First-principles data

Calculations on the band of the bend of OH bonded to Si (mixed with the Si-O stretch of OH bonded to Si; motion of the slab's own bonds; the lower in wavenumber of 2 such; one mode per cell) at the reacting site before the step O-SiMe3* + BCl3 → O-BCl2* + SiMe3Cl (earlier: SiMe3(NMe2) binds at O-H and loses NMe2 as HNMe2) on α-cristobalite SiO₂(101) surface with 4.9 single silanol groups per nm² (1.6 nm² cell) with r2SCAN+rVV10 yield a share of the named motion in the band of 39 %.
With r2SCAN+rVV10, we obtain for the band of the antisymmetric Mo-F stretch of F bonded to Mo (mixed with the Mo-O stretch of OH bonded to Mo; the higher in wavenumber of 2 such; one mode per cell) at the reacting site after the step O-MoF5* + H2O → O-MoF4(OH)* + HF (earlier: MoF6 binds at O-H and loses F as HF) on hydroxylated (0001) surface of α-Al₂O₃ at a bridging OH coverage of 15.3 nm⁻² (1.4 nm² cell) (remark: the product may have lower forms; less sure, as it couples to atoms that were held) a share of the named motion in the band of 53 %.
Calculations on the band of the rock of CH3 bonded to C (mixed with the O-C stretch of CH2 bonded to C and O; C-C stretch of CH3 bonded to C; the 2nd highest in wavenumber of 3 such; 3 modes per cell) at the reacting site after the step O-H* + Si(OEt)4 → O-Si(OEt)3* + EtOH on a-InGaZnO₄ with 6.9 surface OH sites per nm² (1.2 nm² cell) with r2SCAN+rVV10 (remark: one small patch, and a learned potential made the glass; the product may have lower forms) yield a share of the named motion in the band of 53 %.
With r2SCAN+rVV10, we obtain for the band of the Si-Si stretch of SiH3 bonded to Si (mixed with the motion of the slab's own bonds; one mode per cell) at the reacting site after the step SiH4(g) → SiH3* + H* (at the two atoms of one dimer (bare Si and bare Si)) on clean Si(001)-2×1 (2.4 nm² cell) (remark: the product may have lower forms) a share of the named motion in the band of 76 %.
Calculations on the band of the rock of NH2 bonded to Si (3 modes per cell) at the reacting site before the step N-H* + Si(nPr)Cl3 → N-Si(nPr)Cl2* + HCl on β-Si₃N₄(0001) with 6.0 NH₂/nm² and 6.0 NH/nm² (1.5 nm² cell) with r2SCAN+rVV10 yield a share of the named motion in the band of 79 %.
Calculations on the band of the antisymmetric La-O stretch of OH bonded to three La (mixed with the bend of OH bonded to three La; 2 modes per cell) at the reacting site after the step O-H* + MoO2Cl2 → O-MoO2Cl* + HCl on hydroxylated hexagonal La₂O₃(0001) at a coverage of 10.0 OH per nm² (1.2 nm² cell) with r2SCAN+rVV10 (remark: one of several forms of this termination; the product may have lower forms; less sure, as it couples to atoms that were held) yield a share of the named motion in the band of 38 %.
With r2SCAN+rVV10, we obtain for the band of the rock of NH2 bonded to two Hf (2 modes per cell) at the reacting site after the step N-H* + HfCl4 → N-HfCl3* + HCl on aminated monoclinic HfO₂(001) covered with bridging NH₂ (3.8 per nm²) and bridging OH (3.8 per nm²) (1.1 nm² cell) (remark: the product may have lower forms; less sure, as it couples to atoms that were held) a share of the named motion in the band of 73 %.
With r2SCAN+rVV10, we obtain for the band of the antisymmetric deformation of CH3 bonded to N (mixed with the umbrella of CH3 bonded to N; the lower in wavenumber of 2 such; one mode per cell) at the reacting site after the step Ti(NMe2)4 → Ti(NMe2)3* + NMe2* on bare Ir(111) (1.0 nm² cell) (remark: the product may have lower forms) a share of the named motion in the band of 73 %.
Calculations on the band of the skeletal bend at C bonded to O, two Ru and W (mixed with the W-C stretch of C bonded to O and W; the 2nd highest in wavenumber of 3 such; one mode per cell) at the reacting site after the step W(CO)6 → W(CO)5* + CO* on bare Ru(0001) (1.0 nm² cell) with r2SCAN+rVV10 (remark: the product may have lower forms) yield a share of the named motion in the band of 29 %.